We ran DFT (PBEsol) on MoTiTaS6 (P3m1) and found that its computed VBM–CBM gap is 0.00 eV. When Mg2ZnS3 (P63/mcm) (on the lattice of Mg2ZnSe3) is calculated with HSEsol, the computed VBM–CBM gap is 2.94 eV. When GeSi5N8 (F-43m) (under an applied pressure of 2 GPa) is calculated with hybrid DFT (HSE06), the computed VBM–CBM gap is 4.89 eV. When Mo2PtSnS8 (P-6m2) is calculated with BEEF-vdW (remark: doubtful: it relaxed to a cell whose proportions differ from the given one's by over 8%), the computed VBM–CBM gap is 0.00 eV.